{"formula": "FePd6In", "sg": "P4/mmm", "xc": "OFR2", "average DOS within approximately ±0.4 eV of the Fermi level [states/eV per atom]": 0.756, "spin polarization near E_F [%]": -14.71, "max. atomic spin moment m_s [Bohr magnetons]": 3.305}
{"formula": "Ca-Cu-Zn-Ga compound Ca2Cu3ZnGa4", "sg": "P-4m2", "case": "Al substitutional on Ga (site 3 of 3), 1 out of 16", "xc": "HSE", "remark": "doubtful: the cells may differ in a second way, such as a distortion that only some of them made, so their differences needn't come from the stated change", "average DOS within approximately ±0.4 eV of the Fermi level [states/eV per atom]": 0.342}
{"formula": "Ir-Pt-Pd compound IrPt6Pd", "sg": "P4/mmm", "xc": "GAM", "average DOS within approximately ±0.4 eV of the Fermi level [states/eV per atom]": 1.554}
{"formula": "Hf-V-Rh compound Hf2V3Rh", "sg": "R-3m", "case": "neutral Hf-on-vanadium antisite, 24 atoms per supercell", "xc": "HISS", "average DOS within approximately ±0.4 eV of the Fermi level [states/eV per atom]": 0.467}
{"formula": "Mo4GaTe4S4", "sg": "I-4m2", "case": "Se substitutional on S, 1 out of 8", "xc": "HSE", "average DOS within approximately ±0.4 eV of the Fermi level [states/eV per atom]": 0.034, "spin polarization near E_F [%]": -43.49, "net spin magnetization integrated over the cell [Bohr magnetons]": 2, "max. atomic spin moment m_s [Bohr magnetons]": 0.225}
{"formula": "Ru2NiCu", "sg": "P4/mmm", "case": "Mn substituting for Cu, 1 in 9", "xc": "WC", "average DOS within approximately ±0.4 eV of the Fermi level [states/eV per atom]": 1.278, "spin polarization near E_F [%]": -0.42, "max. atomic spin moment m_s [Bohr magnetons]": 2.655}
{"formula": "CaRhSiN", "sg": "P4/nmm", "xc": "HISS", "average DOS within approximately ±0.4 eV of the Fermi level [states/eV per atom]": 0.128}
{"formula": "TaNb3W3Mo", "sg": "R3m", "case": "V substituting for Ta, 1 in 4", "xc": "GGA-PBEsol", "average DOS within approximately ±0.4 eV of the Fermi level [states/eV per atom]": 0.705}
{"formula": "titanium iridium silicide (TiIrSi)", "sg": "Pnma", "xc": "v2-sregTM", "remark": "doubtful: the average over energy may be far from the value at the Fermi level itself, and can even change the other way", "average DOS within approximately ±0.4 eV of the Fermi level [states/eV per atom]": 0.631}
{"formula": "LaCu2Sb2S2O4", "sg": "I4/mmm", "xc": "HSEsol", "average DOS within approximately ±0.4 eV of the Fermi level [states/eV per atom]": 0.223}
{"formula": "platinum copper germanide (Pt2Cu5Ge)", "sg": "Pbam", "xc": "OFR2", "average DOS within approximately ±0.4 eV of the Fermi level [states/eV per atom]": 0.331}
{"formula": "Co-Ni-Cu-Al compound CoNi2Cu3Al6", "sg": "Cmmm", "case": "neutral Al-on-Cu antisite (next to 8 Al, 3 Cu and 3 Ni), 24 atoms per supercell", "xc": "r²SCAN+rVV10", "average DOS within approximately ±0.4 eV of the Fermi level [states/eV per atom]": 0.226, "spin polarization near E_F [%]": -14.26, "net spin magnetization integrated over the cell [Bohr magnetons]": 1.323, "max. atomic spin moment m_s [Bohr magnetons]": 0.791}
{"formula": "Ag-Ga-Sn compound AgGa6Sn", "sg": "P4/mmm", "case": "neutral Ga monovacancy (next to 2 Ag, 8 Ga and 2 Sn), 32 atoms per supercell", "xc": "GGA-PBEsol", "average DOS within approximately ±0.4 eV of the Fermi level [states/eV per atom]": 0.421}
{"formula": "Pt5S2Se6Te2", "sg": "P1", "xc": "rVV10", "average DOS within approximately ±0.4 eV of the Fermi level [states/eV per atom]": 0.307}
{"formula": "Ta-Co compound TaCo2", "sg": "Fd-3m", "case": "Sc substitutional on Ta, 1 out of 8", "xc": "GGA-PBEsol", "average DOS within approximately ±0.4 eV of the Fermi level [states/eV per atom]": 1.359, "spin polarization near E_F [%]": -13.44, "max. atomic spin moment m_s [Bohr magnetons]": 0.394}
{"formula": "Fe4GaAl3", "sg": "Pmmm", "xc": "MS1", "remark": "doubtful: the cells may be in different spin or electronic states, so their differences needn't come from the stated change", "average DOS within approximately ±0.4 eV of the Fermi level [states/eV per atom]": 0.477, "spin polarization near E_F [%]": -47.16, "max. atomic spin moment m_s [Bohr magnetons]": 0.942}
{"formula": "GdH3", "sg": "P-3c1", "xc": "PBEsol+U", "average DOS within approximately ±0.4 eV of the Fermi level [states/eV per atom]": 0.017, "max. atomic spin moment m_s [Bohr magnetons]": 6.861}
{"formula": "rhodium copper germanide (Rh2CuGe)", "sg": "Fm-3m", "xc": "TPSS", "average DOS within approximately ±0.4 eV of the Fermi level [states/eV per atom]": 0.431}
{"formula": "B2 CoFe", "sg": "Pm-3m", "case": "Be substitutional on Co, 1 out of 16", "xc": "r²SCAN", "average DOS within approximately ±0.4 eV of the Fermi level [states/eV per atom]": 0.493, "spin polarization near E_F [%]": -46.41, "net spin magnetization integrated over the cell [Bohr magnetons]": 74.62, "max. atomic spin moment m_s [Bohr magnetons]": 3.026}
{"formula": "ordered Mg0.5Zn0.5Ga3", "sg": "P4/mmm", "case": "neutral Ga monovacancy (next to 8 Ga and 4 Mg), 32 atoms per supercell", "xc": "r²SCAN", "average DOS within approximately ±0.4 eV of the Fermi level [states/eV per atom]": 0.362}
{"formula": "Ca-Au-Sn compound Ca2Au3Sn2", "sg": "C2/m", "xc": "HSE", "average DOS within approximately ±0.4 eV of the Fermi level [states/eV per atom]": 0.266}
{"formula": "palladium bismuth oxide (Pd2BiO4)", "sg": "P-1", "case": "Pb substitutional on Pd (site 3 of 4), 1 out of 8", "xc": "HSE", "average DOS within approximately ±0.4 eV of the Fermi level [states/eV per atom]": 0.010}
{"formula": "Mo-Cr-Mn compound Mo2CrMn3", "sg": "R-3m", "xc": "GGA-PBEsol", "average DOS within approximately ±0.4 eV of the Fermi level [states/eV per atom]": 1.330}
{"formula": "Th3P4-type La3Te4", "xc": "HSE", "average DOS within approximately ±0.4 eV of the Fermi level [states/eV per atom]": 0.628}